SevenNet-0 (machine-learned potential) run on CaCo6Sb4 [P-6m2], V_Co^× (11-fold site), 33-atom cell, μ_i = μ_i(pure element) finished: E_f = 0.17 eV
DFT (r2SCAN) run on LaRhPdSbAs [P4/nmm], C_i^×, 30-atom cell, μ_i = μ_i(pure element) finished: E_f = 3.03 eV